DD-PBE0 predicts that Cl on O's site in amorphous In-Ga oxide (In:Ga = 2:1) (at an O site originally bonded to In at 2.08 Å, In at 2.14 Å, In at 2.15 Å, In at 2.40 Å) (remark: a learned potential made the glass; not checked against measurements; one site in one model) has a Fermi level, counted upwards from the conduction band minimum, at which the ion takes two electrons and parts into a neutral O vacancy and a distant ion (charge +1) of 0.17 eV.

HSE06 hybrid DFT gives V_O + N near the interface of a-HfO2 on a-SiO2 (z = 1.2 Å into amorphous HfO2, with z = 0 at interface 1) (remark: one site in one model; a metastable level; a nearby site is lower; a lower state of another sort isn't counted; includes a wider rearrangement of the stack; an unsure charge correction; this method missed its lab check) a Fermi level above the amorphous HfO2 VBM at which charge states +4 and +3 have equal formation energy of 1.71 eV.

ωB97M-V/C-PCM//B3LYP-D4 predicts that the aqueous cleavage of the Si-C bond of SiF3-CH=CH2 (a cluster model of a low-k film, as made or after a plasma) by water (3 additional explicit water molecules, pure water, associative mechanism) (remark: this method missed its lab check) has an effective activation Gibbs energy at 25 °C (maximum rise above the lowest preceding minimum, reactants included) of 124.5 kJ/mol and a log10 of the per-bond transition state theory rate in s⁻¹ at 25 °C in pure H2O of -9.0.

rev-vdW-DF2 predicts that the reaction SiH3N(CH3)2* → SiH2N(CH3)2* + H* on Ni-terminated δ-Ni2Si(100) (axes b < a < c) precovered with 5.7 Cl per nm² (in-plane cell area 1.05 nm²) (remark: the layer rearranges into a higher form than its reference, and a lower one may exist) has a transition-state Si–H bond length for the bond being broken of 1.94 Å, a ν‡ (magnitude of the imaginary frequency, fixed slab) of 47 cm⁻¹, a net QTAIM charge on the adsorbate in the transition state of 0.26 e and a zero-point energy contribution to the forward activation barrier of -0.02 eV.

r2SCAN+rVV10 gives the reaction N(g) → N(surface) on initially bare Ag(111), after adsorbing 4.6 N per nm² (0.86 nm² cell) (remark: this method missed its lab check; a rebuilt layer, which a real surface needn't reach) an average ΔE of reaction over the coverage range from zero to the present coverage of -2.19 eV.

PBEsol on HSE06+D3(BJ) geometries gives an S vacancy (charge -1; spin moment 1 μB; 1.5 Å into the monolayer MoS2 from the interface; nearest its centre are Mo at 2.4 Å, Mo at 2.4 Å and Mo at 2.4 Å) in a stack of 1L MoS2 covered by amorphous HfO2 (remark: atoms' shifts narrowly missed their lab check; one small model of the interface) a mean initial-state Mo 3d core-level shift (CLS) in binding energy due to the defect for 2 atoms at 2.4 Å from its centre (lower in value of 2 inequivalent sets there) of -0.73 eV, an initial-state Mo 3d core-level shift (CLS) in binding energy due to the defect for a single atom at 2.4 Å from its centre (higher in value of 2 inequivalent sites there) of -0.47 eV, an average initial-state S 2p BE shift due to the defect for 2 atoms 3.0 Å from its center of -0.36 eV, a defect-induced S 2p XPS binding energy shift in the initial-state approximation for an atom located 3.1 Å from the center of the defect, ranked 3rd of the 3 types there in descending order of value of -0.58 eV, a mean defect-induced initial-state ΔEB(S 2p) over 3 atoms 3.1 Å from the defect's centre (2nd highest of 3 groups there) of -0.34 eV and a defect-induced chemical shift of the sulfur 2p binding energy (initial state, one atom, highest value among 3 environments at 3.1 Å from the defect centre) of -0.30 eV.

r2SCAN+rVV10 predicts that the etch step (*O)SiF3 + ClF3(g) → *OClF2 + SiF4(g) (ClF3 breaking the last Si-O back bond; once the site has reacted with 2 HF) on amorphous SiO2 with 4.1 F per nm² (at the Si that starts bonded to F at 1.56, F at 1.57, F at 1.57 and O at 1.60 Å, whose 1.60 Å bond breaks, 1.45 nm² cell) (remark: one patch of a glass that a learned potential made; one site of one small amorphous model; the surface is metastable, as it has a lower form; so low a frequency is only rough) has a lower limit on the imaginary-mode frequency νi at the saddle point of 41 cm⁻¹.

rev-vdW-DF2 predicts that MoOCl4* dissociation to MoCl4* + O* on CH3/Mo(321) with 7.2 CH3 species/nm² (in-plane cell area 1.11 nm²) (remark: this method missed its lab check on clean surfaces' barriers; the barrier may be too high, as the path starts above the reactants' lowest state; the layer rearranges into a higher form than its reference, and a lower one may exist; the search may have missed a lower arrangement of the layer; any barrier to entering the layer is left out) has a TS energy vs. gas-phase reactant of -1.80 eV.

a mean-field microkinetic model on r2SCAN+rVV10//rev-vdW-DF2 (worse than guessing on published processes) gives thermal ALD of Rh on Rh(111) from [RhCl(PF3)2]2, then HCHO (doses: 10 Pa for 2 s then 100 Pa for 10 s, with 5 s purges) (remark: this model missed its lab check; the slab's lower magnetic state isn't used) a highest temperature of the ALD window, scanned from 50 to 400 °C of 300 °C.

DD-r2SCAN predicts that a Co-for-Si substitution in 3C-SiC [F-43m, No. 216] (net magnetization 3 μB (q = 0), 4 μB (q = -1), metastable geometry for q = 0) (remark: the spin is unsure; such values missed their lab check) has a Franck–Condon relaxation energy in charge state 0 after a vertical transition from charge state -1 of 0.29 eV, a Huang-Rhys parameter for charge state 0, from the relaxed geometry of charge state -1 of 4.6, a ħΩ (charge 0, 0/-1 configuration coordinate) of 53 meV, a Franck–Condon relaxation energy in charge state -1 after a vertical transition from charge state 0 of 0.33 eV, a Huang-Rhys parameter for charge state -1, from the relaxed geometry of charge state 0 of 4.9 and a ħΩ (charge -1, 0/-1 configuration coordinate) of 58 meV.

r2SCAN+rVV10 gives cubic rocksalt (B1) ZnO doped with silicon on 2.08% of the cation sites, charge-balanced by vacancies on 2.08% of the cation sites (no applied stress, one SQS realization with cell contents Zn46SiO48) a cell volume divided by the number of cation sites of 19.13 Å3.

ωB97M-V//ωB97X-D3(BJ) predicts that the gas-phase ion-pair formation e⁻ + BH(iPr)2 → B(iPr)2⁺ + H⁻ + e⁻ (remark: not checked against measurements) has a thermodynamic energy threshold E_thr at 0 K of 9.27 eV.

harmonic transition-state theory on rev-vdW-DF2 predicts that the Ir(hfac)(CO)2* → Ir(CF3C(O)CC(CF3)O)(CO)2* + H* step on an iridium(211) surface precovered with 5.5 CH3 per nm² (1.82 nm² cell, hfac: hexafluoroacetylacetonate) (remark: this method missed its lab check on clean surfaces' barriers; may be too fast, as any rise to the separated fragments isn't counted) has a base-10 logarithm of the forward reaction rate constant in s⁻¹ at 200 °C of 6.4, a base-10 logarithm of the forward reaction rate constant in s⁻¹ at 300 °C of 7.6, a base-10 logarithm of the forward reaction rate constant in s⁻¹ at 400 °C of 8.5 and a log10 of the reactive sticking coefficient at 300 °C, neglecting site blocking by the layer of 0.0.

LAK on r2SCAN geometries predicts that the F-43m InSb host with silicon incorporated at 6.25% of the antimony lattice positions (9.0×10²⁰ cm⁻³) (neutral dopants in a periodic supercell, lattice constants fixed at the undoped r2SCAN+rVV10 values, without SOC) (remark: the same calculation in HSE06 missed its lab check) has a rigid-band blue shift of the absorption edge of the undoped host at the same hole density of 0.600 eV, a rigid-band m*_opt of the dopant-free host at matched hole concentration of 0.405 m_e and an unscreened ħω_p (undoped host, rigid bands, same hole concentration) of 1.75 eV.

HSE06 hybrid DFT predicts that monoclinic (P21/c) ZrO2 with Sr on 3.12% of the cation sites, compensating vacancies on 1.56% of the O sites and uncompensated vacancies on 1.56% of the O sites (stress-free, one quasi-random Zr31SrO62 cell) (remark: not checked against measurements) has a calculated E_gap (counting any defect levels) of 1.86 eV.

LAK on r2SCAN geometries predicts that an In atom (bonded to 5 O at 2.05 to 2.26 Å) in amorphous oxide with a metal composition of In:Ga:Zn = 5:1:3 (non-defective cell, melt-quench realization 5) (remark: such values missed their lab check, which had only other elements; a learned potential made the glass) has a QCC C_Q for In-115 of 130 MHz.

LAK ΔSCF on r2SCAN geometries gives an O atom (neighbours Ga at 1.84 Å (which has 4 O), Ga at 1.92 Å (3 O), In at 2.11 Å (5 O); 2.52 Å from the defect) at an O vacancy holding one H (charge -1; as H on metal; the missing O was bonded to 1 In and 2 Ga; nearest metals Ga at 1.8 Å, In at 2.1 Å, Ga at 2.4 Å, In at 3.0 Å and Ga at 3.6 Å) in amorphous In-Ga oxide (In:Ga = 1:2) (remark: not checked against measurements; a learned potential made the glass; it may ionize in a larger cell; metals trap two of the electrons, and in HSE06 such forms are almost never as stable as charge +1; without the cell's charged background, about 0.2 eV higher per unit of positive charge) an EB(O 1s) − ⟨EB(O 1s, defect-free film)⟩ of 0.57 eV.

rev-vdW-DF2 predicts that N(CH3)2(ad) → CH3NCH2(ad) + H(ad) on Co/Si-terminated CoSi(100) precovered with 12.8 × 10¹⁴ Si atoms/cm² (in-plane cell area 1.17 nm²) (remark: this method missed its lab check on clean surfaces' barriers; the barrier may be too high, as the path starts above the reactants' lowest state; the surface itself rearranges) has an activation energy from the adsorbed reactant of 1.58 eV and a transition-state destabilisation relative to the clean surface, both energies referenced to the gas (positive = less stable) of 0.87 eV.

HISS predicts that substitutional C on the Si site near the Al2O3/4H-SiC(0001) interface (3.4 Å into the 4H-SiC from interface 1, the Si face, (0001), of 4H-SiC against Al2O3, at a site bonded to 4 C, Fermi level at the VBM of 4H-SiC, against graphite and Si) (remark: one site in one model; not checked against measurements) has a formation energy of the defect with charge q = +1 of 4.29 eV, a formation energy of the defect with charge q = 0 of 4.29 eV, a formation energy of the defect with charge q = -1 of 8.32 eV and a formation energy of the defect with charge q = -2 of 11.96 eV.

rev-vdW-DF2 gives the band of the symmetric Si-Cl stretch of Cl bonded to Si (one mode per cell) at the reacting site after the step SiHCl3(g) → SiHCl2* + Cl* (at two bonded surface atoms (bare Ge and bare Ge)) on Si(110) covered with hydrogen except at the reacting site (in-plane cell area of 1.3 nm²) (remark: the product may have lower forms) an average length of the stretching bonds of 2.069 Å.

LC-ωPBE-D3(BJ)/SMD//B3LYP-D4 predicts that HF-mediated scission, with H3O⁺ present, of the Ge-Ge σ bond in GeH(GeH3)2-GeH3 in water (cluster model of germanium) (+3 explicit H2O, [etchant] = 1 mol/L, preassociated, dissociative) (remark: this method missed its lab check) has a Gibbs energy of the first transition state relative to the separated reactants (Ge-Ge breaks and 2 H transfers, 25 °C) of 175.2 kJ/mol, a Gibbs energy of the reaction intermediate referenced to the infinitely separated reactants (after bond scission, with no group in its place, 25 °C) of 131.4 kJ/mol and a ΔG(separated reactants → product complex) at 25 °C of 37.6 kJ/mol.

DD-r2SCAN predicts that a C-for-O substitution in o-HfO2 [Pca2_1, No. 29] (O site surrounded by 3 Hf atoms averaging 2.10 Å away, m_tot(q = +1) = 1 μB, m_tot(q = 0) = 0 μB, q = +1 not in its ground-state configuration) (remark: such values missed their lab check) has a vertical photoluminescence energy for electron capture at charge +1 of 2.22 eV, an E_abs for electron photoemission to the conduction band from q = 0 (vertical) of 4.57 eV, a vertical photoluminescence energy for hole capture at charge 0 of 2.30 eV and a vertical hole photoionization energy of the defect in charge state +1 of 4.65 eV.

DFT-LDA gives perovskite SrZrO3 with 1 Zn for Zr and 2 La for Sr in 8 formula units (lowest arrangement found, stress-free, space group P1, pseudocubic axes a ≤ b ≤ c, single domain at 0 K and fixed strain) (remark: the same calculation in r2SCAN+rVV10 missed its lab check; the cell is polar, so this may be a frozen ferroelectric's response) a smallest principal component of the static permittivity tensor of 30.0, a principal static dielectric constant ε2 (ε1 ≤ ε2 ≤ ε3) of 30.5 and a maximum principal static relative permittivity of 34.3.

LAK on r2SCAN geometries gives an O atom (bonded to 2 Ga and 1 Zn; 3.26 Å from the defect) at interstitial H (charge -1; as H on metal; nearest metals Zn at 1.6 Å, Zn at 1.7 Å, Zn at 2.8 Å, Zn at 3.1 Å and Zn at 3.2 Å) in amorphous gallium zinc oxide with an atomic Ga:Zn ratio of 1:5 (remark: such values missed their lab check; a learned potential made the glass; usually not the lowest form at this charge; includes a lasting rearrangement of the glass; the sign means little, as η is near 1) a ¹⁷O quadrupole coupling constant (C_Q) of 4.40 MHz.

r2SCAN meta-GGA gives interstitial N paired with a B-for-Ga substitution in α-GaN (charge +3, Cs symmetry, local vibrational mode: the 11th highest of 13, in a phonon gap) (remark: its lab check passed, but had no case like this) a harmonic ¹⁴N → ¹⁵N isotope shift for the defect N atom of -1.8 cm⁻¹ and a harmonic vibrational frequency shift on substituting ¹⁰B for the defect's ¹¹B of 1.6 cm⁻¹.

r2SCAN with semicore states gives an In atom (bonded to 6 O at 2.07 to 2.30 Å) in amorphous indium zinc oxide with an atomic In:Zn ratio of 2:1 (non-defective cell, melt-quench realization 6) (remark: such values missed their lab check, which had only other elements; a learned potential made the glass; the sign means little, as η is near 1) a QCC C_Q for In-115 of -152 MHz.

CCSD(T)//ωB97X-D3(BJ) gives the gas-phase dissociative ionization e⁻ + Ni(MeCp)H → Ni(MeCp)⁺ + H + 2 e⁻ (remark: not checked against measurements; a ground state's spin is unsure) a thermodynamic energy threshold E_thr at 0 K of 9.55 eV.

rev-vdW-DF2 predicts that an ordered monolayer of the phosphonic acid C12H11O3P (R-PO(OH)2 → RPO3H* + ½ H2, R = biphenyl-4-yl) on bare Al(111) (4.84 molecules per nm², 2 per cell) has an average number of bonds anchoring the adsorbate to the surface of 2 per molecule and a mean bond length between adsorbate O and surface Al of 1.97 Å.

RPBE on r2SCAN geometries gives a Ga-for-vanadium substitution in VN [P-6m2, No. 187] (remark: not checked against measurements) a heat of solution of gallium (references: bulk Ga and bulk V) of 4.57 eV.

r2SCAN ΔSCF on r2SCAN+rVV10 geometries gives a C atom (in a molecule with no bond to the surface; bonded to H, 2 C and Hf; one of 10 alike) of intact adsorbed HfCp2Cl2 on β-Si3N4(0001) with 6.0 NH2 and 6.0 NH per nm² (coverage 0.67 per nm²) (remark: its lab check passed, but had no case like this) a binding energy Eb of the carbon 1s level with respect to the vacuum level of the surface without adsorbates (calibrated to one measured line) of 289.14 eV.

r2SCAN meta-GGA predicts that a Ge-for-Al substitution paired with a C-for-O substitution in α-Al2O3 (lowest-energy configuration for each charge state) (remark: the supercell may bias an open shell's anisotropy; not checked against measurements) has a dΔE_f/dε for (001) in-plane biaxial strain (positive in tension), q = +1, εF = 0 at the VBM of -80 meV/%, a strain derivative of the defect formation energy for uniaxial stress along [100] (tensile strain positive), charge state +1, EF at the VBM, minimum over defect orientations of -40 meV/% and a max ∂E_form/∂ε for [100] uniaxial stress, tension positive, maximum taken over orientations, charge state q = +1, εF = VBM of -14 meV/%.

r2SCAN meta-GGA predicts that an O-for-F substitution paired with an O-for-F substitution in fluorite CaF2 (lowest-energy configuration for each charge state) (remark: not checked against measurements) has a lowest principal elastic dipole moment at charge 0 (positive sign: defect expands the lattice) of -5.6 eV, an intermediate principal elastic dipole component, charge 0 (sign convention: positive = expansive) of 2.5 eV and a largest principal value of the elastic dipole tensor in charge state 0 (positive for lattice expansion) of 7.7 eV.